{"formula": "reaction NiCp(NO)(g) + 6 SiH2Cl2(g) → NiSi2(s) + CpH(g) + 4 SiHCl3(g) + 7/2 H2(g) + NO(g)", "xc": "RPBE//rev-vdW-DF2", "remark": "this method missed its lab check, putting depositions too far uphill", "ΔE_el for the reaction [eV]": 0.03, "free energy of reaction, ΔG_r, at 200 °C and a partial pressure of 1 bar for each gas [eV]": -1.25, "free energy of reaction, ΔG_r, at 300 °C and a partial pressure of 1 bar for each gas [eV]": -1.48, "free energy of reaction, ΔG_r, at 400 °C and a partial pressure of 1 bar for each gas [eV]": -1.72}
{"formula": "reaction Cu(hfac)2(g) + 2 Al(CH3CH(CH2)CH3)3(g) → CuAl2(s) + 3/2 CF3CHCHC(CF3)O(g) + 6 CH3C(CH2)CH3(g) + HCHO(g) + 3/2 CO(g) + 3 HF(g)", "case": "hfac: hexafluoroacetylacetonate", "xc": "optB88-vdW//rev-vdW-DF2", "remark": "this method missed its lab check, putting depositions too far uphill", "ΔE_el for the reaction [eV]": 4.29, "free energy of reaction, ΔG_r, at 200 °C and a partial pressure of 1 bar for each gas [eV]": -4.21, "free energy of reaction, ΔG_r, at 300 °C and a partial pressure of 1 bar for each gas [eV]": -5.83, "free energy of reaction, ΔG_r, at 400 °C and a partial pressure of 1 bar for each gas [eV]": -7.45}
{"formula": "reaction 1/2 [RhCl(PF3)2]2(g) + 1/2 H2(g) → Rh(s) + 2 PF3(g) + HCl(g)", "xc": "RPBE//rev-vdW-DF2", "remark": "this method missed its lab check, putting depositions too far uphill", "ΔE_el for the reaction [eV]": 0.91, "free energy of reaction, ΔG_r, at 200 °C and a partial pressure of 1 bar for each gas [eV]": -0.77, "free energy of reaction, ΔG_r, at 300 °C and a partial pressure of 1 bar for each gas [eV]": -1.09, "free energy of reaction, ΔG_r, at 400 °C and a partial pressure of 1 bar for each gas [eV]": -1.40}
{"formula": "the reaction Ru(PhEt)(chd)(g) + 14 HCOOH(g) → Ru(s) + 28 CO(g) + 23 H2(g)", "case": "PhEt: ethylbenzene, chd: 1,3-cyclohexadiene", "xc": "rev-vdW-DF2", "remark": "this method missed its lab check, putting depositions too far uphill", "ΔE_el for the reaction [eV]": 34.65, "free energy of reaction, ΔG_r, at 200 °C and a partial pressure of 1 bar for each gas [eV]": 4.64, "free energy of reaction, ΔG_r, at 300 °C and a partial pressure of 1 bar for each gas [eV]": -0.36, "free energy of reaction, ΔG_r, at 400 °C and a partial pressure of 1 bar for each gas [eV]": -5.39}
{"formula": "NbBr₅(g) + 13/2 SiH₂I₂(g) → NbSi₂(s) + 5/4 SiBr₄(g) + 13/4 SiI₄(g) + 13/2 H₂(g)", "xc": "r2SCAN+rVV10//rev-vdW-DF2", "remark": "this method missed its lab check, putting depositions too far uphill", "ΔE_el for the reaction [eV]": -1.89, "free energy of reaction, ΔG_r, at 200 °C and a partial pressure of 1 bar for each gas [eV]": -3.14, "free energy of reaction, ΔG_r, at 300 °C and a partial pressure of 1 bar for each gas [eV]": -3.35, "free energy of reaction, ΔG_r, at 400 °C and a partial pressure of 1 bar for each gas [eV]": -3.58}
{"formula": "reaction TiCl4(g) + 7/2 [AlI3]2(g) + 13/2 H2(g) → Al3Ti(s) + 4 AlClI2(g) + 13 HI(g)", "xc": "optB88-vdW//rev-vdW-DF2", "remark": "this method missed its lab check, putting depositions too far uphill", "ΔE_el for the reaction [eV]": 15.54, "free energy of reaction, ΔG_r, at 200 °C and a partial pressure of 1 bar for each gas [eV]": 10.45, "free energy of reaction, ΔG_r, at 300 °C and a partial pressure of 1 bar for each gas [eV]": 9.51, "free energy of reaction, ΔG_r, at 400 °C and a partial pressure of 1 bar for each gas [eV]": 8.58}
{"formula": "reaction Mo(CH2CHCH2)Cp(CO)2(g) + 8 H2O(g) → Mo(s) + 10 CO(g) + 13 H2(g)", "xc": "RPBE//rev-vdW-DF2", "remark": "this method missed its lab check, putting depositions too far uphill", "ΔE_el for the reaction [eV]": 13.47, "free energy of reaction, ΔG_r, at 200 °C and a partial pressure of 1 bar for each gas [eV]": 1.68, "free energy of reaction, ΔG_r, at 300 °C and a partial pressure of 1 bar for each gas [eV]": -0.17, "free energy of reaction, ΔG_r, at 400 °C and a partial pressure of 1 bar for each gas [eV]": -2.05}
{"formula": "reaction Co(iPr-dad)2(g) + SiH3CH3(g) → CoSi(s) + 2 CH3CH(CH3)NCCHNC(CH3)CH3(g) + 1/2 C2H4(g) + 4 H2(g)", "case": "iPr-dad: 1,4-diisopropyl-1,4-diazabutadiene", "xc": "rev-vdW-DF2", "remark": "this method missed its lab check, putting depositions too far uphill", "ΔE_el for the reaction [eV]": 3.21, "free energy of reaction, ΔG_r, at 200 °C and a partial pressure of 1 bar for each gas [eV]": -0.65, "free energy of reaction, ΔG_r, at 300 °C and a partial pressure of 1 bar for each gas [eV]": -1.31, "free energy of reaction, ΔG_r, at 400 °C and a partial pressure of 1 bar for each gas [eV]": -1.98}
{"formula": "the reaction Co(CO)3(NO)(g) + 2 SiH3N(CH3)2(g) → CoSi2(s) + 2 CH3NCH2(g) + 3 CO(g) + 4 H2(g) + NO(g)", "xc": "optB88-vdW//rev-vdW-DF2", "remark": "this method missed its lab check, putting depositions too far uphill", "ΔE_el for the reaction [eV]": 5.23, "free energy of reaction, ΔG_r, at 200 °C and a partial pressure of 1 bar for each gas [eV]": 0.32, "free energy of reaction, ΔG_r, at 300 °C and a partial pressure of 1 bar for each gas [eV]": -0.56, "free energy of reaction, ΔG_r, at 400 °C and a partial pressure of 1 bar for each gas [eV]": -1.45}
{"formula": "the reaction 3 MoH2Cp2(g) + SiH4(g) → Mo3Si(s) + 6 CpH(g) + 2 H2(g)", "xc": "RPBE//rev-vdW-DF2", "remark": "this method missed its lab check, putting depositions too far uphill", "ΔE_el for the reaction [eV]": -1.60, "free energy of reaction, ΔG_r, at 200 °C and a partial pressure of 1 bar for each gas [eV]": -4.49, "free energy of reaction, ΔG_r, at 300 °C and a partial pressure of 1 bar for each gas [eV]": -5.13, "free energy of reaction, ΔG_r, at 400 °C and a partial pressure of 1 bar for each gas [eV]": -5.75}
{"formula": "the reaction IrCl(CO)3(g) + 3/2 HCHO(g) → Ir(s) + 9/2 CO(g) + H2(g) + HCl(g)", "xc": "rev-vdW-DF2", "remark": "this method missed its lab check, putting depositions too far uphill", "ΔE_el for the reaction [eV]": 2.55, "free energy of reaction, ΔG_r, at 200 °C and a partial pressure of 1 bar for each gas [eV]": -0.37, "free energy of reaction, ΔG_r, at 300 °C and a partial pressure of 1 bar for each gas [eV]": -0.90, "free energy of reaction, ΔG_r, at 400 °C and a partial pressure of 1 bar for each gas [eV]": -1.42}
{"formula": "reaction 5 Al(C2H5)3(g) + TaBr5(g) → Ta(s) + 5 Al(C2H5)2Br(g) + 5/2 C2H4(g) + 5/2 C2H6(g)", "xc": "rev-vdW-DF2", "remark": "this method missed its lab check, putting depositions too far uphill", "ΔE_el for the reaction [eV]": -1.80, "free energy of reaction, ΔG_r, at 200 °C and a partial pressure of 1 bar for each gas [eV]": -4.43, "free energy of reaction, ΔG_r, at 300 °C and a partial pressure of 1 bar for each gas [eV]": -4.96, "free energy of reaction, ΔG_r, at 400 °C and a partial pressure of 1 bar for each gas [eV]": -5.47}
{"formula": "reaction 3 Ni(iPr-dad)2(g) + 1/2 [AlCl3]2(g) → Ni3Al(s) + 6 CH3CCH(g) + 9 C2H2(g) + 12 HCN(g) + 39/2 H2(g) + 3 HCl(g)", "case": "iPr-dad: 1,4-diisopropyl-1,4-diazabutadiene", "xc": "optB88-vdW//rev-vdW-DF2", "remark": "this method missed its lab check, putting depositions too far uphill", "ΔE_el for the reaction [eV]": 61.60, "free energy of reaction, ΔG_r, at 200 °C and a partial pressure of 1 bar for each gas [eV]": 21.18, "free energy of reaction, ΔG_r, at 300 °C and a partial pressure of 1 bar for each gas [eV]": 14.20, "free energy of reaction, ΔG_r, at 400 °C and a partial pressure of 1 bar for each gas [eV]": 7.18}
{"formula": "gas-to-solid reaction forming one NiSi(s) from Ni(PF₃)₄(g) and 1/2 Si₂H₆(g), with 4 PF₃(g) and 3/2 H₂(g) as by-products", "xc": "optB88-vdW//rev-vdW-DF2", "remark": "this method missed its lab check, putting depositions too far uphill", "ΔE_el for the reaction [eV]": 0.79, "free energy of reaction, ΔG_r, at 200 °C and a partial pressure of 1 bar for each gas [eV]": -2.21, "free energy of reaction, ΔG_r, at 300 °C and a partial pressure of 1 bar for each gas [eV]": -2.76, "free energy of reaction, ΔG_r, at 400 °C and a partial pressure of 1 bar for each gas [eV]": -3.31}
{"formula": "reaction 2 TiSi2(s) + TiF4(g) → 3 TiSi(s) + SiF4(g)", "xc": "RPBE//rev-vdW-DF2", "remark": "this method missed its lab check, putting depositions too far uphill", "ΔE_el for the reaction [eV]": -0.28, "free energy of reaction, ΔG_r, at 200 °C and a partial pressure of 1 bar for each gas [eV]": -0.07, "free energy of reaction, ΔG_r, at 300 °C and a partial pressure of 1 bar for each gas [eV]": -0.03, "free energy of reaction, ΔG_r, at 400 °C and a partial pressure of 1 bar for each gas [eV]": 0.01}
{"formula": "reaction Rh(CH2CHCH2)3(g) + AlI3(g) + 3/2 H2(g) → RhAl(s) + 3 CH3CHCH2(g) + 3/2 I2(g)", "xc": "optB88-vdW//rev-vdW-DF2", "remark": "this method missed its lab check, putting depositions too far uphill", "ΔE_el for the reaction [eV]": -1.22, "free energy of reaction, ΔG_r, at 200 °C and a partial pressure of 1 bar for each gas [eV]": -2.05, "free energy of reaction, ΔG_r, at 300 °C and a partial pressure of 1 bar for each gas [eV]": -2.27, "free energy of reaction, ΔG_r, at 400 °C and a partial pressure of 1 bar for each gas [eV]": -2.47}
{"formula": "reaction WCl5(g) + 3/2 Si3H8(g) → WSi2(s) + 5/2 SiCl2(g) + 6 H2(g)", "xc": "rev-vdW-DF2", "remark": "this method missed its lab check, putting depositions too far uphill", "ΔE_el for the reaction [eV]": -1.39, "free energy of reaction, ΔG_r, at 200 °C and a partial pressure of 1 bar for each gas [eV]": -4.93, "free energy of reaction, ΔG_r, at 300 °C and a partial pressure of 1 bar for each gas [eV]": -5.58, "free energy of reaction, ΔG_r, at 400 °C and a partial pressure of 1 bar for each gas [eV]": -6.25}
{"formula": "the reaction TiI4(g) + 4 SiH2I2(g) → TiSi2(s) + 2 SiI2(g) + 8 HI(g)", "xc": "RPBE//rev-vdW-DF2", "remark": "this method missed its lab check, putting depositions too far uphill", "ΔE_el for the reaction [eV]": 7.65, "free energy of reaction, ΔG_r, at 200 °C and a partial pressure of 1 bar for each gas [eV]": 4.17, "free energy of reaction, ΔG_r, at 300 °C and a partial pressure of 1 bar for each gas [eV]": 3.54, "free energy of reaction, ΔG_r, at 400 °C and a partial pressure of 1 bar for each gas [eV]": 2.90}
{"formula": "reaction 27 Mo(s) + Mo(PhMe)2(g) → 14 Mo2C(s) + 8 H2(g)", "xc": "optB88-vdW//rev-vdW-DF2", "remark": "this method missed its lab check, putting depositions too far uphill", "ΔE_el for the reaction [eV]": -7.85, "free energy of reaction, ΔG_r, at 200 °C and a partial pressure of 1 bar for each gas [eV]": -13.78, "free energy of reaction, ΔG_r, at 300 °C and a partial pressure of 1 bar for each gas [eV]": -14.58, "free energy of reaction, ΔG_r, at 400 °C and a partial pressure of 1 bar for each gas [eV]": -15.42}
{"formula": "reaction Co(acac)3(g) + 15/2 H2(g) → Co(s) + 6 CO(g) + 9 CH4(g)", "case": "acac: acetylacetonate", "xc": "optB88-vdW//rev-vdW-DF2", "remark": "this method missed its lab check, putting depositions too far uphill", "ΔE_el for the reaction [eV]": 0.48, "free energy of reaction, ΔG_r, at 200 °C and a partial pressure of 1 bar for each gas [eV]": -4.69, "free energy of reaction, ΔG_r, at 300 °C and a partial pressure of 1 bar for each gas [eV]": -5.84, "free energy of reaction, ΔG_r, at 400 °C and a partial pressure of 1 bar for each gas [eV]": -6.94}
{"formula": "reaction 4 TaSi2(s) + Ta((CH3)3CN)(N(CH3)2)3(g) → Si3N4(s) + 5 SiC(s) + 5 TaC(s) + 27/2 H2(g)", "xc": "RPBE//rev-vdW-DF2", "remark": "this method missed its lab check, putting depositions too far uphill", "ΔE_el for the reaction [eV]": -2.10, "free energy of reaction, ΔG_r, at 200 °C and a partial pressure of 1 bar for each gas [eV]": -11.34, "free energy of reaction, ΔG_r, at 300 °C and a partial pressure of 1 bar for each gas [eV]": -12.65, "free energy of reaction, ΔG_r, at 400 °C and a partial pressure of 1 bar for each gas [eV]": -13.98}
{"formula": "reaction Al(CH3CH(CH2)CH3)3(g) + RuCp2(g) → RuAl(s) + 2 CpH(g) + 3 CH3C(CH2)CH3(g) + 1/2 H2(g)", "xc": "RPBE//rev-vdW-DF2", "remark": "this method missed its lab check, putting depositions too far uphill", "ΔE_el for the reaction [eV]": 0.12, "free energy of reaction, ΔG_r, at 200 °C and a partial pressure of 1 bar for each gas [eV]": -2.93, "free energy of reaction, ΔG_r, at 300 °C and a partial pressure of 1 bar for each gas [eV]": -3.50, "free energy of reaction, ΔG_r, at 400 °C and a partial pressure of 1 bar for each gas [eV]": -4.06}
{"formula": "the reaction TaBr5(g) + 9/2 SiH3CH3(g) → TaSi2(s) + 5/2 SiBr2(g) + 27/4 H2(g) + 9/2 CH3(g)", "xc": "rev-vdW-DF2", "remark": "this method missed its lab check, putting depositions too far uphill", "ΔE_el for the reaction [eV]": 11.55, "free energy of reaction, ΔG_r, at 200 °C and a partial pressure of 1 bar for each gas [eV]": 5.57, "free energy of reaction, ΔG_r, at 300 °C and a partial pressure of 1 bar for each gas [eV]": 4.50, "free energy of reaction, ΔG_r, at 400 °C and a partial pressure of 1 bar for each gas [eV]": 3.41}
{"formula": "reaction 3 IrSi(s) + SiH3Cl(g) → 3/4 Ir4Si5(s) + 1/4 SiCl4(g) + 3/2 H2(g)", "xc": "optB88-vdW//rev-vdW-DF2", "remark": "not checked against measurements", "ΔE_el for the reaction [eV]": -0.48, "free energy of reaction, ΔG_r, at 200 °C and a partial pressure of 1 bar for each gas [eV]": -0.74, "free energy of reaction, ΔG_r, at 300 °C and a partial pressure of 1 bar for each gas [eV]": -0.78, "free energy of reaction, ΔG_r, at 400 °C and a partial pressure of 1 bar for each gas [eV]": -0.83}
{"formula": "reaction Ti(C6H6)2(g) + 1/2 [AlCl3]2(g) + 3/2 H2(g) → TiAl(s) + 2 C6H6(g) + 3 HCl(g)", "xc": "rev-vdW-DF2", "remark": "this method missed its lab check, putting depositions too far uphill", "ΔE_el for the reaction [eV]": 2.92, "free energy of reaction, ΔG_r, at 200 °C and a partial pressure of 1 bar for each gas [eV]": 1.56, "free energy of reaction, ΔG_r, at 300 °C and a partial pressure of 1 bar for each gas [eV]": 1.27, "free energy of reaction, ΔG_r, at 400 °C and a partial pressure of 1 bar for each gas [eV]": 0.99}
{"formula": "reaction TaF5(g) + 4/3 (CH3)2NNH2(g) → TaN(s) + 5/3 HCN(g) + CH4(g) + 5 HF(g)", "xc": "rev-vdW-DF2", "remark": "this method missed its lab check, putting depositions too far uphill", "ΔE_el for the reaction [eV]": 4.36, "free energy of reaction, ΔG_r, at 200 °C and a partial pressure of 1 bar for each gas [eV]": 0.47, "free energy of reaction, ΔG_r, at 300 °C and a partial pressure of 1 bar for each gas [eV]": -0.25, "free energy of reaction, ΔG_r, at 400 °C and a partial pressure of 1 bar for each gas [eV]": -0.98}
{"formula": "the reaction 2 TaBr5(g) + 11 Al(CH3)3(g) → Ta2Al(s) + 10 Al(CH3)2Br(g) + 13 CH3(g)", "xc": "rev-vdW-DF2", "remark": "this method missed its lab check, putting depositions too far uphill", "ΔE_el for the reaction [eV]": 18.55, "free energy of reaction, ΔG_r, at 200 °C and a partial pressure of 1 bar for each gas [eV]": 10.64, "free energy of reaction, ΔG_r, at 300 °C and a partial pressure of 1 bar for each gas [eV]": 9.21, "free energy of reaction, ΔG_r, at 400 °C and a partial pressure of 1 bar for each gas [eV]": 7.80}
{"formula": "reaction 4 CoAl(s) + CoH(PF3)4(g) → 4 AlF3(s) + Co2P(s) + 3 CoP(s) + 1/2 H2(g)", "xc": "RPBE//rev-vdW-DF2", "remark": "this method missed its lab check, putting depositions too far uphill", "ΔE_el for the reaction [eV]": -15.54, "free energy of reaction, ΔG_r, at 200 °C and a partial pressure of 1 bar for each gas [eV]": -14.29, "free energy of reaction, ΔG_r, at 300 °C and a partial pressure of 1 bar for each gas [eV]": -14.03, "free energy of reaction, ΔG_r, at 400 °C and a partial pressure of 1 bar for each gas [eV]": -13.77}
{"formula": "reaction Sc(N(CH3)2)3(g) + 3/2 [AlCl3]2(g) + 3 H2(g) → Al3Sc(s) + 3 HCN(g) + 3 CH4(g) + 9 HCl(g)", "xc": "r2SCAN+rVV10//rev-vdW-DF2", "remark": "this method missed its lab check, putting depositions too far uphill", "ΔE_el for the reaction [eV]": 14.79, "free energy of reaction, ΔG_r, at 200 °C and a partial pressure of 1 bar for each gas [eV]": 7.63, "free energy of reaction, ΔG_r, at 300 °C and a partial pressure of 1 bar for each gas [eV]": 6.30, "free energy of reaction, ΔG_r, at 400 °C and a partial pressure of 1 bar for each gas [eV]": 4.97}
{"formula": "reaction 2 Ru(acac)2(CO)2(g) + 9 SiH2Cl2(g) → Ru2Si3(s) + 6 SiCl2(g) + 6 C2H2(g) + 12 CO(g) + 14 H2(g) + 6 HCl(g)", "case": "acac: acetylacetonate", "xc": "rev-vdW-DF2", "remark": "this method missed its lab check, putting depositions too far uphill", "ΔE_el for the reaction [eV]": 40.74, "free energy of reaction, ΔG_r, at 200 °C and a partial pressure of 1 bar for each gas [eV]": 14.54, "free energy of reaction, ΔG_r, at 300 °C and a partial pressure of 1 bar for each gas [eV]": 9.86, "free energy of reaction, ΔG_r, at 400 °C and a partial pressure of 1 bar for each gas [eV]": 5.17}
{"formula": "reaction Ru(CO)5(g) + 6 AlH3(N(CH3)3)(g) → RuAl6(s) + 6 N(CH3)3(g) + 5 CO(g) + 9 H2(g)", "xc": "rev-vdW-DF2", "remark": "this method missed its lab check, putting depositions too far uphill", "ΔE_el for the reaction [eV]": 1.31, "free energy of reaction, ΔG_r, at 200 °C and a partial pressure of 1 bar for each gas [eV]": -7.01, "free energy of reaction, ΔG_r, at 300 °C and a partial pressure of 1 bar for each gas [eV]": -8.61, "free energy of reaction, ΔG_r, at 400 °C and a partial pressure of 1 bar for each gas [eV]": -10.21}
{"formula": "reaction 2 Ir(Me-amd)(CO)2(g) + 11 AlH3(N(CH3)3)(g) → Ir2Al9(s) + 2 AlH2(Me-amd)(g) + 11 N(CH3)3(g) + 4 CO(g) + 29/2 H2(g)", "case": "Me-amd: N,N'-dimethylacetamidinate", "xc": "r2SCAN+rVV10//rev-vdW-DF2", "remark": "this method missed its lab check, putting depositions too far uphill", "ΔE_el for the reaction [eV]": -4.38, "free energy of reaction, ΔG_r, at 200 °C and a partial pressure of 1 bar for each gas [eV]": -16.09, "free energy of reaction, ΔG_r, at 300 °C and a partial pressure of 1 bar for each gas [eV]": -18.32, "free energy of reaction, ΔG_r, at 400 °C and a partial pressure of 1 bar for each gas [eV]": -20.58}